Compound, Space group, System, Functional, Remark, "Orbital MR (B ⊥ I, Bλ = 100 T nm, three-axis average) [%]", "Orbital MR (B ⊥ I, Bλ = 1000 T nm, three-axis average) [%]", "Orbital contribution to the longitudinal magnetoresistance at Bλ = 100 T nm, averaged over x, y and z [%]", "Orbital contribution to the longitudinal magnetoresistance at Bλ = 1000 T nm, averaged over x, y and z [%]"
Nb3Bi, Pm-3n, r2SCAN structure, LAK + Boltzmann transport with a constant mean free path, not checked against measurements, 8.4, 140, 3.2, 34